First-principles data

| crystal | space group | functional | result | measured |
|---|---|---|---|---|
| B-divanadium pentoxide | - | r2SCAN+rVV10 | D_calc 4.29 g cm⁻³; energy above the convex hull of competing phases 19 meV atom⁻¹; crystal binding energy relative to isolated atoms 5.93 eV per atom | V2O5 (Pmmn): density = 3.357 g/cm³, cohesive energy = 5.56 eV per atom |
| (001) Ba3Ca2LaSi3 surface | P4/nmm | PBE | surface energy γ 0.36 J m⁻² | - |